Q: What does r2SCAN give for CuLaSi₃ (I4mm, #107)?
A: The lowest optical phonon at the zone centre (negative if imaginary) is 112.5 cm⁻¹.

Q: What does HISS give for AsNbZr (I4/mmm, #139) (under biaxial strain of +1.6% in the (001) plane)?
A: The lowest optical phonon at the zone centre (negative if imaginary) is 114.3 cm⁻¹.

Task: estimate the PBEsol result for FO₂Pd (C222₁, #20).
Answer: lowest optical phonon at the zone centre (negative if imaginary) 117.2 cm⁻¹

Task: estimate the PBEsol result for CdZn3SeTeS2 (Pmm2).
Answer: lowest optical phonon at the zone centre (negative if imaginary) 46.53 cm⁻¹

Q: What does PET-OMat-S (machine-learned potential) give for CCu₂ (Fm3̄m, #225)?
A: The lowest optical phonon at the zone centre (negative if imaginary) is 207.6 cm⁻¹.

Task: estimate the rVV10 result for In2TeSe (Cm) (remark: doubtful: it relaxed to a cell whose proportions differ from the given one's by over 8%).
Answer: lowest optical phonon at the zone centre (negative if imaginary) 48.12 cm⁻¹

Task: estimate the r2SCAN+D4 result for RbAuH2I4 (I222).
Answer: lowest optical phonon at the zone centre (negative if imaginary) -38.47 cm⁻¹, mean electronic relative permittivity 4.287 and long-wavelength refractive index (mean over directions) 2.071

Task: estimate the HSE06 result for Sc3Ru2Cd (P4/mmm).
Answer: lowest optical phonon at the zone centre (negative if imaginary) 81.30 cm⁻¹